Simulation summary

monoclinic BaMg3Al2Ge2O10Cl2 [#5] / r2SCAN / formation energy per atom: -2.73 eV atom⁻¹
trigonal Zr33PdAu11C30 [#157] / r2SCAN / mean atomic volume: 14.4 Å3/atom